Al2B2N2AsP [P-6m2], 1/1 superlattice
functional: PET-OMat-S+D3(BJ) (machine-learned potential)
formation enthalpy: -0.3 eV atom⁻¹